Calculated properties

rutile TiO2, (101) thin film, in-plane strain 50% of that for lattice matching to RhO2, film space group P21/c / r2SCAN+rVV10 (remark: not checked against measurements) / mean Ti–X distance (X = bonded atom) 1.950 Å / shortest Ti–ligand distance 1.941 Å / Ti effective coordination number 6 / maximum displacement of titanium atoms from their ideal sites 0.00 Å / maximum displacement of oxygen atoms from their ideal sites 0.03 Å
rutile TiO2, P21/c phase under (101) epitaxial strain to match RuO2 / r2SCAN+rVV10 (remark: not checked against measurements) / mean Ti–X distance (X = bonded atom) 1.946 Å / shortest Ti–ligand distance 1.938 Å / Ti effective coordination number 6 / maximum displacement of titanium atoms from their ideal sites 0.00 Å / maximum displacement of oxygen atoms from their ideal sites 0.06 Å
anatase (TiO2)_8 containing 1 substitutional Sn at Ti positions, (101) film coherently strained by +2% in plane, Cm space group / r2SCAN+rVV10 (remark: not checked against measurements) / mean Ti–X distance (X = bonded atom) 1.959 Å / shortest Ti–ligand distance 1.890 Å / Ti effective coordination number 5.9 / maximum displacement of titanium atoms from their ideal sites 0.10 Å / mean Sn–X distance (X = bonded atom) 2.045 Å / shortest Sn–ligand distance 2.009 Å
(In, Cl)-codoped TiO2 in the α-PbO2 structure (2 In_Ti + 2 Cl_O in 8 f.u.), stress-free P-1 cell, most stable atomic arrangement found / r2SCAN+rVV10 (remark: not checked against measurements; the α-PbO2-type cell is partly reconstructed; the α-PbO2-type cell's phonons weren't tested) / mean Ti–X distance (X = bonded atom) 1.898 Å / Ti effective coordination number 4.6 / mean In–X distance (X = bonded atom) 2.156 Å / In effective coordination number 4.7